Calculated properties

Q: What does DFT (r2SCAN) give for a niobium-on-zinc substitution in cubic zinc peroxide (1 in 8)?
A: The ⟨d_NN⟩ (dopant site, 6-fold coordination) is 2.043 Å and the change in average atomic volume is 3.648 %.

Q: What does r²SCAN+rVV10 give for a germanium-on-tin substitution (site 1 of 2) in triclinic Sn₂ReMoS₈ [P1] (1 in 6) (remark: doubtful: the result may have an error that comes from the set-up or the analysis)?
A: The ⟨d_NN⟩ (dopant site, 6-fold coordination) is 2.554 Å.

Q: What does DFT (r2SCAN) give for Mg substituting for Bi (site 1 of 2) in MnBi2GeS6 [R3] (1 in 6) (remark: not the ground state)?
A: The ⟨d_NN⟩ (dopant site, 6-fold coordination) is 2.634 Å.

Q: What does DFT (r2SCAN) give for a nickel-on-lithium substitution in cubic lithium orthoniobate [I-43m] (1 in 12)?
A: The ⟨d_NN⟩ (dopant site, 6-fold coordination) is 2.176 Å and the change in average atomic volume is 0.959 %.

Q: What does DFT (r2SCAN) give for Ga substituting for Pb (6-fold site) in Pb2STe [Pmc21] (1 in 16) (remark: doubtful: the result may have an error that comes from the set-up or the analysis)?
A: The ⟨d_NN⟩ (dopant site, 6-fold coordination) is 2.923 Å.

Task: estimate the DFT (r2SCAN) result for a zinc-on-indium substitution in monoclinic InSc₄Se₆ [P2₁/m] (1 in 4) (remark: doubtful: a label or description may not fit the structure that was computed).
Answer: ⟨d_NN⟩ (dopant site, 6-fold coordination) 2.681 Å

Q: What does DFT (r2SCAN) give for an antimony-on-lead substitution (site 7 of 9) in trigonal lead germanate [P3] (1 in 15)?
A: The ⟨d_NN⟩ (dopant site, 6-fold coordination) is 2.543 Å and the change in average atomic volume is -0.655 %.

Q: What does DFT (r2SCAN) give for a tin-on-titanium substitution (site 1 of 2) in tetragonal VTi₂HfN₄ [P4mm] (1 in 8)?
A: The ⟨d_NN⟩ (dopant site, 6-fold coordination) is 2.167 Å.

Task: estimate the DFT (r2SCAN) result for a gallium-on-zinc substitution in orthorhombic zinc selenite [Pnma] (1 in 8) (remark: doubtful: a missing or small moment may come from starting with too little spin, or none).
Answer: ⟨d_NN⟩ (dopant site, 6-fold coordination) 2.205 Å

Q: What does DFT (r2SCAN) give for an aluminum-on-tin substitution (site 3 of 3) in monoclinic Sn₅SrTe₆ [C2/m] (1 in 15)?
A: The ⟨d_NN⟩ (dopant site, 6-fold coordination) is 3.015 Å.

Q: What does DFT (r2SCAN) give for an arsenic-on-sulfur substitution (site 1 of 2) in monoclinic SnPbSSe [Cm] (1 in 9)?
A: The ⟨d_NN⟩ (dopant site, 6-fold coordination) is 2.938 Å.

Q: What does rVV10 give for a gallium-on-indium substitution in trigonal Bi₂In₂Se₅ [P-3m1] (1 in 14) (remark: doubtful: the cells may differ in a second way, such as a distortion that only some of them made, so their differences needn't come from the stated change)?
A: The ⟨d_NN⟩ (dopant site, 6-fold coordination) is 3.074 Å.

Task: estimate the r²SCAN+D3(BJ) result for Mo substituting for W (next to 2 S and 4 Se) in W3ReSSe7 [P1] (1 in 6).
Answer: ⟨d_NN⟩ (dopant site, 6-fold coordination) 2.493 Å

Task: estimate the DFT (r2SCAN) result for V substituting for Nb in Zr3Ti2NbN6 [P3m1] (1 in 4) (remark: doubtful: the cells may differ in a second way, such as a distortion that only some of them made, so their differences needn't come from the stated change).
Answer: ⟨d_NN⟩ (dopant site, 6-fold coordination) 2.181 Å

Task: estimate the DFT (r2SCAN) result for a germanium-on-gallium substitution in cubic Sn₆GaBa₂ [Fm-3m] (1 in 4) (remark: doubtful: the k-mesh, or the interpolation on it, may be too coarse).
Answer: ⟨d_NN⟩ (dopant site, 6-fold coordination) 3.014 Å and change in average atomic volume -0.326 %

Q: What does DFT (r2SCAN) give for V substituting for Ag (site 1 of 2) in Ag3PSe4 [Pmn21] (16.7% V)?
A: The ⟨d_NN⟩ (dopant site, 6-fold coordination) is 2.767 Å and the change in average atomic volume is 4.962 %.

Task: estimate the DFT (r2SCAN) result for a radium-on-lanthanum substitution in a sheet of TlLaI (1 in 8) (remark: doubtful: a reported test of magnetic order or of stability may not show what is said of it).
Answer: ⟨d_NN⟩ (dopant site, 6-fold coordination) 3.514 Å

Task: estimate the DFT (r2SCAN) result for an oxygen-on-bromine substitution in rock salt silver bromide [Fm-3m] (1 in 16).
Answer: ⟨d_NN⟩ (dopant site, 6-fold coordination) 2.362 Å and change in average atomic volume -2.850 %

Q: What does DFT (r2SCAN) give for a tungsten-on-zirconium substitution in Ruddlesden-Popper ZrBa₂O₄ (1 in 5) (remark: doubtful: the run may have ended in a false, metastable or unconverged electronic or spin state)?
A: The ⟨d_NN⟩ (dopant site, 6-fold coordination) is 2.034 Å.

Q: What does DFT (r2SCAN) give for a chlorine-on-carbon substitution (site 3 of 4) in rhombohedral Nb₂Ta₅C₇ [R-3m] (14.3% Cl)?
A: The ⟨d_NN⟩ (dopant site, 6-fold coordination) is 2.778 Å and the change in average atomic volume is 9.138 %.

Q: What does DFT (r2SCAN) give for Cu substituting for Li in ferroelectric LiNbO3 [R3c] (1 in 8) (remark: doubtful: a label or description may not fit the structure that was computed)?
A: The ⟨d_NN⟩ (dopant site, 6-fold coordination) is 2.386 Å.

Q: What does DFT (r2SCAN) give for a gallium-on-tin substitution in a sheet of Sn₂MoHfSe₈ (1 in 6)?
A: The ⟨d_NN⟩ (dopant site, 6-fold coordination) is 2.642 Å.

Task: estimate the DFT (r2SCAN) result for a scandium-on-magnesium substitution in layered hexagonal MoMgN₂ (25% Sc) (remark: doubtful: the k-mesh, or the interpolation on it, may be too coarse).
Answer: ⟨d_NN⟩ (dopant site, 6-fold coordination) 2.178 Å

Q: What does r²SCAN+rVV10 give for a hafnium-on-zirconium substitution in monoclinic zirconium molybdate [C2/m] (1 in 4)?
A: The ⟨d_NN⟩ (dopant site, 6-fold coordination) is 2.061 Å.